DFT results

crystal & symmetry & method & result & observed \\
\hline
SnPd₂Au & P3m1 & DFT-PBEsol & elastic stiffness coefficient c13 137.9 GPa; elastic stiffness coefficient c33 205.5 GPa; elastic stiffness coefficient c44 27.03 GPa; unscreened plasma energy averaged over polarisation directions 5.301 eV; ħω_p,ab 5.491 eV; c-axis unscreened plasma energy 4.899 eV & - \\
GaLa₂Te & R3̄m & DFT-PBEsol & elastic stiffness coefficient c13 48.01 GPa; elastic stiffness coefficient c33 82.47 GPa; elastic stiffness coefficient c44 45.90 GPa; unscreened plasma energy averaged over polarisation directions 2.705 eV; ħω_p,ab 3.071 eV; c-axis unscreened plasma energy 1.757 eV & - \\
Al₂GaB₂P₅ & R3m & DFT-PBEsol & elastic stiffness coefficient c13 53.42 GPa; elastic stiffness coefficient c33 252.3 GPa; elastic stiffness coefficient c44 50.81 GPa; Poisson's ratio (Hill) 0.251; H_V (empirical estimate) 9.351 GPa; v_L (polycrystal) 7.892 km/s & - \\
ScNa₂O₆I & R3̄ & SOGGA & elastic stiffness coefficient c13 75.79 GPa; elastic stiffness coefficient c33 208.6 GPa; elastic stiffness coefficient c44 53.53 GPa; Poisson's ratio (Hill) 0.280; v_L (polycrystal) 6.928 km/s; transverse acoustic velocity v_T in polycrystalline form 3.833 km/s & - \\
CsRhSe2 & R3m & DFT-PBEsol & elastic stiffness coefficient c13 35.02 GPa; elastic stiffness coefficient c33 85.41 GPa; elastic stiffness coefficient c44 27.30 GPa; Poisson's ratio (Hill) 0.281; v_L (polycrystal) 3.863 km/s; transverse acoustic velocity v_T in polycrystalline form 2.133 km/s & - \\
A7 P & R3̄m & DFT-PBEsol & elastic stiffness coefficient c13 25.57 GPa; elastic stiffness coefficient c33 81.62 GPa; elastic stiffness coefficient c44 101.0 GPa; Poisson's ratio (Hill) 0.128; v_L (polycrystal) 6.785 km/s; transverse acoustic velocity v_T in polycrystalline form 4.432 km/s & P (white, I-43m): Poisson's ratio = 0.335 \\
WSi & P4/nmm & DFT-r2SCAN & elastic stiffness coefficient c13 176.6 GPa; elastic stiffness coefficient c33 458.1 GPa; elastic stiffness coefficient c44 221.0 GPa; Poisson's ratio (Hill) 0.221; v_L (polycrystal) 6.247 km/s; transverse acoustic velocity v_T in polycrystalline form 3.741 km/s & - \\
MoZr₂TiN₄ & P3m1 & DFT-PBEsol & elastic stiffness coefficient c13 164.3 GPa; elastic stiffness coefficient c33 636.9 GPa; elastic stiffness coefficient c44 124.5 GPa; largest atomic spin magnetic moment 0.147 Bohr magnetons; Poisson's ratio (Hill) 0.277; v_L (polycrystal) 7.945 km/s & - \\
ordered Ca₀.₂₅Sr₀.₇₅S & P4/mmm & DFT (LDA) & elastic stiffness coefficient c13 20.22 GPa; elastic stiffness coefficient c33 141.7 GPa; elastic stiffness coefficient c44 27.98 GPa; Poisson's ratio (Hill) 0.239; v_L (polycrystal) 5.564 km/s; transverse acoustic velocity v_T in polycrystalline form 3.259 km/s & - \\
Sr₄Sb₂O & I4mm & DFT-PBEsol & elastic stiffness coefficient c13 25.66 GPa; elastic stiffness coefficient c33 56.47 GPa; elastic stiffness coefficient c44 24.85 GPa; Poisson's ratio (Hill) 0.234; v_L (polycrystal) 4.018 km/s; transverse acoustic velocity v_T in polycrystalline form 2.369 km/s & - \\
ZrIn₂F₆ & P3̄m1 & rVV10 & elastic stiffness coefficient c13 13.05 GPa; elastic stiffness coefficient c33 29.62 GPa; elastic stiffness coefficient c44 16.44 GPa; Poisson's ratio (Hill) 0.325; v_L (polycrystal) 2.667 km/s; transverse acoustic velocity v_T in polycrystalline form 1.358 km/s & - \\
B₃PAsSb & P3m1 & DFT-PBEsol & elastic stiffness coefficient c13 41.66 GPa; elastic stiffness coefficient c33 327.7 GPa; elastic stiffness coefficient c44 104.3 GPa; Poisson's ratio (Hill) 0.162; H_V (empirical estimate) 17.46 GPa; v_L (polycrystal) 7.537 km/s & - \\
CeTeH & P6₃/mmc & DFT-PBEsol & elastic stiffness coefficient c13 38.65 GPa; elastic stiffness coefficient c33 121.8 GPa; elastic stiffness coefficient c44 57.89 GPa; largest atomic spin magnetic moment 0.830 Bohr magnetons; Poisson's ratio (Hill) 0.200; v_L (polycrystal) 4.275 km/s & - \\
BaSe₂S & P4̄2₁m & DFT-PBEsol & elastic stiffness coefficient c13 22.95 GPa; elastic stiffness coefficient c33 56.63 GPa; elastic stiffness coefficient c44 25.53 GPa; Poisson's ratio (Hill) 0.257; v_L (polycrystal) 3.519 km/s; transverse acoustic velocity v_T in polycrystalline form 2.013 km/s & - \\
Pd₂MgBa & R3̄m & DFT-PBEsol & elastic stiffness coefficient c13 22.41 GPa; elastic stiffness coefficient c33 73.76 GPa; elastic stiffness coefficient c44 14.93 GPa; Poisson's ratio (Hill) 0.280; v_L (polycrystal) 3.373 km/s; transverse acoustic velocity v_T in polycrystalline form 1.866 km/s & - \\
ScRhAu2 & I4/mmm & DFT-PBEsol & elastic stiffness coefficient c13 133.0 GPa; elastic stiffness coefficient c33 234.3 GPa; elastic stiffness coefficient c44 88.33 GPa; unscreened plasma energy averaged over polarisation directions 3.367 eV; ħω_p,ab 2.719 eV; c-axis unscreened plasma energy 4.386 eV & - \\
ordered Zn₂Se₀.₅S₀.₅Po & I4̄ & DFT-PBEsol & elastic stiffness coefficient c13 45.28 GPa; elastic stiffness coefficient c33 74.54 GPa; elastic stiffness coefficient c44 33.99 GPa; Poisson's ratio (Hill) 0.308; v_L (polycrystal) 3.668 km/s; transverse acoustic velocity v_T in polycrystalline form 1.931 km/s & - \\
ZnBeSi₂As₄ & I4̄ & N12 & elastic stiffness coefficient c13 56.82 GPa; elastic stiffness coefficient c33 134.9 GPa; elastic stiffness coefficient c44 69.45 GPa; Poisson's ratio (Hill) 0.227; v_L (polycrystal) 5.849 km/s; transverse acoustic velocity v_T in polycrystalline form 3.476 km/s & - \\
Ni2CuSn & I-4m2 & DFT-PBEsol & elastic stiffness coefficient c13 151.9 GPa; elastic stiffness coefficient c33 205.3 GPa; elastic stiffness coefficient c44 66.94 GPa; unscreened plasma energy averaged over polarisation directions 6.131 eV; ħω_p,ab 6.043 eV; c-axis unscreened plasma energy 6.302 eV & - \\
AlHf₂C & R3m & DFT-PBEsol & elastic stiffness coefficient c13 69.40 GPa; elastic stiffness coefficient c33 265.4 GPa; elastic stiffness coefficient c44 99.59 GPa; Poisson's ratio (Hill) 0.201; v_L (polycrystal) 5.296 km/s; transverse acoustic velocity v_T in polycrystalline form 3.239 km/s & - \\
Li₂Hf & P6/mmm & DFT-PBEsol & elastic stiffness coefficient c13 18.97 GPa; elastic stiffness coefficient c33 131.3 GPa; elastic stiffness coefficient c44 24.17 GPa; unscreened plasma energy averaged over polarisation directions 4.092 eV; ħω_p,ab 3.575 eV; c-axis unscreened plasma energy 4.967 eV & - \\
GaPt₂Sc & I4/mmm & DFT-PBEsol & elastic stiffness coefficient c13 144.7 GPa; elastic stiffness coefficient c33 267.0 GPa; elastic stiffness coefficient c44 60.86 GPa; unscreened plasma energy averaged over polarisation directions 2.437 eV; ħω_p,ab 2.065 eV; c-axis unscreened plasma energy 3.049 eV & - \\
RbTlPb2Cl6 & R3 & DFT-PBEsol & elastic stiffness coefficient c13 18.83 GPa; elastic stiffness coefficient c33 20.20 GPa; elastic stiffness coefficient c44 8.41 GPa; Poisson's ratio (Hill) 0.381; v_L (polycrystal) 2.530 km/s; transverse acoustic velocity v_T in polycrystalline form 1.108 km/s & - \\
MgBeGeSiAs4 & I-4 & DFT-PBEsol & elastic stiffness coefficient c13 51.47 GPa; elastic stiffness coefficient c33 104.2 GPa; elastic stiffness coefficient c44 46.10 GPa; Poisson's ratio (Hill) 0.275; v_L (polycrystal) 5.262 km/s; transverse acoustic velocity v_T in polycrystalline form 2.932 km/s & - \\